Computed values

HZO (HfZrO4) (space group P-1, #2), Be-for-Zr substitution (BeZr), an ordered alloy by r2SCAN meta-GGA (remark: this charge state isn't settled) => dNN(Be–O) at q = +2 1.58 Å, Be off-site displacement, q = +2 1.12 Å, dNN(Be–O) at q = +1 1.54 Å, Be off-site displacement, q = +1 1.23 Å